compound; space group; case; functional; remark; result
NaLaAg2Cl6; R3; at 6 GPa; r2SCAN+rVV10; doubtful; hole mass (harmonic mean over directions) 1.426 m_e
YSiO; R-3m; -; DFT (r2SCAN); doubtful; mean electron mass 0.78 m_e
trigonal LaCu3Sb2; P-3m1, No. 164; -; hybrid DFT (HSE06); -; density of states within about 0.2 eV of the Fermi level 0.072 states/eV per atom
tetragonal Mg2Zr2Mn; I4/mmm, No. 139; [110] axis strained by -3%, remaining dimensions unchanged; mBEEF; -; calculated band gap 0.00 eV
orthorhombic Co3Zn2B2; Cmmm, No. 65; -; MACE-MPA-0 (machine-learned potential); without LO-TO splitting; top optical phonon 860 cm-1
rhombohedral MgZnSSe; R3m, No. 160; +2% (10-10) biaxial strain; DFT (PBEsol); without LO-TO splitting; top optical phonon 337 cm-1
monoclinic Pt4NiCu5; C2/m, No. 12; -; DFT (PBEsol); -; net moment 0.06 μB/atom
CuIn3As2Se2; P-4m2; -; DFT (LDA); -; energy of formation -0.27 eV/atom
cubic WCo; Pm-3m, No. 221; -; DFT (PBEsol); not the ground state; volume 13.1 Å³/atom
hexagonal Zr2SbP; P63/mmc, No. 194; -; DFT (LDA); -; density of states within about 0.2 eV of the Fermi level 0.260 states/eV per atom
tetragonal Co4Pt5Cu; P4/mmm, No. 123; -; MACE-MPA-0 (machine-learned potential); -; "elastic constant C44 121.6 GPa; Poisson's ratio (Hill average) 0.306; longitudinal speed of sound in a polycrystal 4.792 km/s; transverse speed of sound in a polycrystal 2.533 km/s; elastic Debye temperature 353.2 K"
rhombohedral MgCd4S3Se2; R3m, No. 160; -; PET-OMAD-S (machine-learned potential); -; energy of formation -0.73 eV/atom
trigonal W2Ru7Co; P3m1, No. 156; -; DFT (LDA); -; "density of states within about 0.2 eV of the Fermi level 0.905 states/eV per atom; spin polarisation near the Fermi level -1.25 %; largest spin moment on one atom 0.238 μB"
hexagonal WC; -; [11-20] axis strained by +3%, remaining dimensions unchanged; SOGGA; -; "density of states within about 0.2 eV of the Fermi level 0.150 states/eV per atom; mean Fermi velocity 5.194 10⁵ m/s; energy relative to the unstrained cell 19.46 meV/atom; uniaxial stress, positive in tension 19.99 GPa"
trigonal V2ReS4Se2; P3m1, No. 156; using the Ta2ReS4Se2 cell parameters; rVV10; -; "density of states within about 0.2 eV of the Fermi level 0.688 states/eV per atom; spin polarisation near the Fermi level -29.68 %; largest spin moment on one atom 0.803 μB"
cubic PdPt3Ga8; Pm-3m, No. 221; -; DFT (PBEsol); -; volume 17.2 Å³/atom